DFT results

PtCuAl2 (No. 225), neutral Pt vacancy (V_Pt), 32-atom cell, μi = μi(pure element)
functional: DFT-LDA
remark: doubtful: it includes the strain energy of another functional's geometry
defect formation energy: 3.04 eV